compound & symmetry & system & functional & remark & result \\
\hline
α-CaF$_2$ & - & Bi at the Ca position & DD-RSH-CAM & a further charge may be stable & lowest stable charge -3 e \\
the gas-phase ligand exchange Cu(iPr-amd) + SiCl4 → CuCl + SiCl3N(C(CH3)(NCH(CH3)2))(CH(CH3)2) & - & iPr-amd: N,N'-diisopropylacetamidinate & PW6B95-D3(BJ)//ωB97X-D3(BJ) & not checked against measurements & reaction enthalpy at 298 K -64.8 kJ/mol \\
monoclinic HfO$_2$ & P2$_1$/c, no. 14 & defect pair of a missing O atom and Si at the Hf position, on the O site with 3 Hf neighbours at a mean 2.08 Å, net spin 0 μB at charge -2 and 1 μB at charge -3, in a metastable form at charge -2 & HISS & it has rearranged away from the named sites; one charge is never the lowest (negative U); such values missed their lab check & relaxation energy (charge -2, from the geometry of charge -3) 1.26 eV; Huang Rhys factor (charge -2, from the geometry of charge -3) 29; effective phonon energy (charge -2, along the -2/-3 configuration coordinate) 39 meV; effective phonon energy (charge -3, along the -2/-3 configuration coordinate) 33 meV \\
m-ZrO$_2$ & - & defect pair of Ti at the Zr position and La at the Zr position, charge -2, spin 1/2, about C1 symmetry, nucleus: Ti with 7 O at 1.92 to 2.66 Å, part of the defect and with the most spin & DD-PBE0 on HSE06 geometries & transition-metal guests' couplings missed their lab check; the orbital term is left out, and may be large & axial ⁴⁷Ti hyperfine coupling b (A∥ = a + 2b) -15.7 MHz \\
interstitial O in amorphous In-Ga-Zn oxide (In:Ga:Zn = 3:1:2) & - & at a site where it rests at charge 0 as a peroxide ion, with O bonded to Zn at 1.99 Å, In at 2.29 Å, In at 2.36 Å, and O bonded to In at 2.15 Å, In at 2.48 Å, Fermi level at the conduction band minimum, against ½O2 & DD-PBE0 & a learned potential made the glass; not checked against measurements, and a related check on crystals missed; one site in one model & formation energy (charge 0) 1.18 eV; formation energy (charge -2) -1.23 eV \\
anatase TiO$_2$ & - & defect pair of N at the O position and F at the O position, charge 0, Cs symmetry, atom: the defect's N, with 3 Ti as neighbours & r²SCAN & - & single-atom (Einstein) wavenumber (stiffest axis, with all other atoms held) 756 cm-1; single-atom (Einstein) wavenumber (middle axis, with all other atoms held) 603 cm-1; single-atom (Einstein) wavenumber (softest axis, with all other atoms held) 355 cm-1 \\
amorphous In-Ga-Zn-O (In:Ga:Zn = 2:3:1) & - & Ga atom (neighbours O at 1.83, 1.90, 1.91 and 1.94 Å; H at 1.74 Å; nearest metal In at 3.08 Å; 1.74 Å from the defect) at an O vacancy holding one H (charge +1; as H on metal; the missing O was bonded to 2 In and 2 Ga; nearest metals In at 2.1 Å, Ga at 2.2 Å, Ga at 2.4 Å, In at 2.5 Å and Zn at 2.9 Å) & HSE06 ΔSCF on r2SCAN geometries & not checked against measurements; a learned potential made the glass; without the cell's charged background, about 0.2 eV higher per unit of positive charge & core-level Ga 2p binding-energy shift (relative to its element's mean in the defect-free film) -0.17 eV \\
diamond (Fd-3m) with 1.56% of the C atoms replaced by Sn (2.8×10²¹ cm⁻³) & - & periodic array of neutral dopants, at the undoped r2SCAN lattice, no spin-orbit coupling & r²SCAN & not checked against measurements & shift on doping of the lowest level into which the valence band edge splits -1.062 eV; spectral weight of the lowest level into which the valence band edge splits 31 %; shift on doping of the second-lowest level into which the valence band edge splits 0.537 eV; spectral weight of the second-lowest level into which the valence band edge splits 64 % \\